Computed values

ordered Sn0.1Si0.4Ge0.5 (R3m, rhombohedral), under biaxial strain of +1% in the (0001) plane by GFN1-xTB (tight binding) -> energy relative to the unstrained cell 1.958 meV/atom, mean in-plane stress, positive in tension 1.335 GPa